Computed values

- bare W(110), reaction Al(iBu)3 → Al(iBu)2* + iBu* (Al(iBu)3 = triisobutylaluminium) at a full inhibitor layer of (dimethylamino)trimethylsilane (bound by SiMe3(NMe2) → SiC5H14N* + ½ H2; 2.0 per nm²), 1.48 nm² cell, gas at 10 Pa: transition-state theory on r²SCAN+rVV10 (remark: not checked against measurements; from a constrained structure, not a true saddle; the inhibitors move aside, over an unknown barrier; with estimated vibrations) log10 of the prefactor of the reaction from the adsorbed state in s⁻¹ (250 °C) 11.8, log10 of the rate constant of the reaction from the adsorbed state in s⁻¹ (250 °C) -0.9
- a-SiO$_2$ with a surface OH coverage of 4.1 per nm², reaction [C6H5O3P]H* + Ru(EtCp)2 → [C6H5O3P]Ru(EtCp)* + EtCpH (Ru(EtCp)2 = bis(ethylcyclopentadienyl)ruthenium) at a full inhibitor layer of phenylphosphonic acid (bound by PhPO3H2 + OH* → PC6H6O3* + H2O; 3.4 per nm²), less one molecule per cell,, 1.45 nm² cell: HSE06-D3(BJ)//r²SCAN+rVV10 (remark: not checked against measurements; one patch of a glass that a learned potential made; the slab has a lower form) reaction energy (from the separated reactants to the adsorbed products) 0.63 eV
- a-HfO$_2$ with a surface OH coverage of 6.7 per nm², reaction Mo(PhEt)2 → Mo(PhEt)* + PhEt (Mo(PhEt)2 = bis(ethylbenzene)molybdenum), 1.19 nm² cell, gas at 10 Pa: transition-state theory on optB88-vdW//r²SCAN+rVV10 (remark: not checked against measurements; one patch of a glass that a learned potential made; with estimated vibrations) Arrhenius activation energy of desorption of the gaseous product (250 °C) 0.72 eV, log10 of the rate constant of desorption of the gaseous product in s⁻¹ (250 °C) 8.1
- pristine TiN(100), reaction Co(CO)3(NO) → Co(CO)3* + NO*, 1.16 nm² cell: optB88-vdW//r²SCAN+rVV10 (remark: r2SCAN+rVV10 missed its lab check on barriers; its electronic state is in doubt; the adsorbed molecule has a nearly broken bond; the saddle may be that of another motion) activation barrier (from the adsorbed state) 1.16 eV
- clean copper (111) surface, reaction Cu-[C4H11Si]* + HfCl4 → Cu-HfCl3* + [C4H11Si]Cl at a full inhibitor layer of butylsilane (bound by SiH3(nBu) → SiC4H11* + ½ H2; 6.1 per nm²), less one molecule per cell,, 1.48 nm² cell: optB88-vdW//r²SCAN+rVV10 (remark: not checked against measurements) reaction energy (from the separated reactants to the adsorbed products) 1.43 eV, reaction energy (from the separated reactants to the separated products) 0.93 eV
- clean ruthenium (0001) surface, reaction HfCp2Me2 → C12H15Hf* + H* (by C-H scission; HfCp2Me2 = bis(cyclopentadienyl)dimethylhafnium) at a full inhibitor layer of butanethiol (bound by BuSH → C4H9S* + ½ H2; 5.7 per nm²), less one molecule per cell,, 1.57 nm² cell, gas at 10 Pa: transition-state theory on r²SCAN+rVV10 (remark: not checked against measurements; an unconfirmed saddle; the inhibitors move aside, over an unknown barrier; with estimated vibrations) Arrhenius activation energy of the reaction from the adsorbed state (250 °C) 1.45 eV, log10 of the prefactor of the reaction from the adsorbed state in s⁻¹ (250 °C) 10.6, log10 of the rate constant of the reaction from the adsorbed state in s⁻¹ (250 °C) -3.4, log10 of the reverse rate constant in s⁻¹ (250 °C) 4.6, log10 of the reaction probability per collision (250 °C) -16.0
- amorphous Si$_3$N$_4$ with surface densities of 4.3 NH$_2$ and 4.3 NH per nm², tricarbonyl(trimethylenemethane)ruthenium adsorbed on a full inhibitor layer of phenol (bound by phenol → C6H5O* + H*; 1.7 per nm²), 1.16 nm² cell, gas at 10 Pa: transition-state theory on ωB97M-V//r²SCAN+rVV10 (remark: not checked against measurements; one patch of a glass that a learned potential made; the slab has a lower form; with estimated vibrations) log10 of the equilibrium fractional coverage by the intact molecule, ignoring reactions (250 °C) -6.3
- hexagonal-phase La$_2$O$_3$(0001) hydroxylated to 10.0 OH groups/nm², tricarbonyl(trimethylenemethane)ruthenium adsorbed on a full inhibitor layer of aniline (bound by aniline + OH* → C6H6N* + H2O; 3.3 per nm²), 1.20 nm² cell, gas at 10 Pa: transition-state theory on r²SCAN+rVV10 (remark: not checked against measurements; the slab has a lower form; the surface has many forms, and lower ones may exist; with estimated vibrations) log10 of the equilibrium fractional coverage by the intact molecule, ignoring reactions (250 °C) -7.7
- clean platinum (111) surface, reaction Hf(NMe2)4 → C8H23HfN4* + H* (by C-H scission; Hf(NMe2)4 = tetrakis(dimethylamido)hafnium) at a full inhibitor layer of butanal (bound by butanal → C4H7O* + ½ H2; 5.4 per nm²), 1.67 nm² cell, gas at 10 Pa: transition-state theory on rev-vdW-DF2//r²SCAN+rVV10 (remark: not checked against measurements; a product has no bond to the surface, and might desorb; an unconfirmed saddle; assumes that the H is carried off; the inhibitors move aside, over an unknown barrier; the reference layer relaxed to a lower form; with estimated vibrations) log10 of the net rate per site in s⁻¹, ignoring competing reactions (150 °C) -22.2, log10 of the net rate per site in s⁻¹, ignoring competing reactions (250 °C) -19.1, log10 of the net rate per site in s⁻¹, ignoring competing reactions (350 °C) -17.0
- a-Al$_2$O$_3$ with a surface OH coverage of 7.2 per nm², bis(acetylacetonato)dioxomolybdenum adsorbed on a full inhibitor layer of aniline (bound by aniline + OH* → C6H6N* + H2O; 4.5 per nm²), 1.11 nm² cell, gas at 10 Pa: transition-state theory on rev-vdW-DF2//r²SCAN+rVV10 (remark: not checked against measurements; crowded by its periodic images; one patch of a glass that a learned potential made; the slab has a lower form; with estimated vibrations) log10 of the equilibrium fractional coverage by the intact molecule, ignoring reactions (250 °C) -8.5
- silicon (100)-(2×1) surface in which every dimer carries one NH$_2$ group and one hydrogen atom (NH$_2$ always on the same side of the row), tricarbonyl(2,3-dimethylbutadiene)ruthenium adsorbed, 1.18 nm² cell: transition-state theory on rev-vdW-DF2//r²SCAN+rVV10 (remark: not checked against measurements) log10 of the rate constant of molecular desorption in s⁻¹ (150 °C) 12.5
- clean molybdenum (110) surface, reaction Ru(tmm)(CO)3 → Ru(tmm)(CO)3* (between the inhibitors; Ru(tmm)(CO)3 = tricarbonyl(trimethylenemethane)ruthenium) at a full inhibitor layer of ethanol (bound by EtOH → C2H5O* + ½ H2; 5.9 per nm²), less one molecule per cell,, 1.54 nm² cell, gas at 10 Pa: transition-state theory on optB88-vdW//r²SCAN+rVV10 (remark: not checked against measurements; a lower path may exist; from a constrained structure, not a true saddle; the inhibitors move aside, over an unknown barrier; the reference layer relaxed to a lower form; the top may be a constrained point on the way into the layer; with estimated vibrations) log10 of the net rate per site in s⁻¹, ignoring competing reactions (150 °C) -10.8, log10 of the net rate per site in s⁻¹, ignoring competing reactions (250 °C) -9.3
- Si$_{0.5}$Ge$_{0.5}$(100)-(2×1) slab with one H adsorbed on each atom of the surface dimers, reaction PH2(tBu) → PH(tBu)* + H* (PH2(tBu) = (tert-butyl)phosphine), 1.22 nm² cell, gas at 10 Pa: transition-state theory on optB88-vdW//r²SCAN+rVV10 (remark: r2SCAN+rVV10 missed its lab check on sticking probabilities; one random arrangement of the alloy; the product can fall back, so it assumes a further step that takes 1 s) log10 of the net rate per site in s⁻¹, ignoring competing reactions (150 °C) -7.3, log10 of the net rate per site in s⁻¹, ignoring competing reactions (250 °C) -8.5, log10 of the net rate per site in s⁻¹, ignoring competing reactions (350 °C) -9.2, log10 of the net rate per site in s⁻¹, ignoring competing reactions (450 °C) -9.8
- native oxide of Co metal (wurtzite CoO(0001) model, 5.7 bridging OH groups per nm²), bis(acetylacetonato)dicarbonylruthenium adsorbed, 1.40 nm² cell: r²SCAN+rVV10 (remark: a lower, reacted state exists) shortest distance from the molecule's O to the surface's H 1.84 Å, net Bader charge of the adsorbed molecule -0.05 e
- bare Cu(111) versus amorphous Si3N4 with 4.3 NH2 and 4.3 NH per nm², initial uptake of Si(NCO)4 with no inhibitor, precursor at 10 Pa: transition-state theory on optB88-vdW//r²SCAN+rVV10 (no better than guessing on published processes) (remark: r2SCAN+rVV10 missed its lab check on sticking probabilities; first steps on ideal surfaces, not a film's selectivity; one patch of a glass that a learned potential made; the slab has a lower form; this approach missed its lab check on selectivity; uptake on Cu(111) may be too high) log10 of the uptake rate on Cu(111) over that on Si3N4 (150 °C) -11.0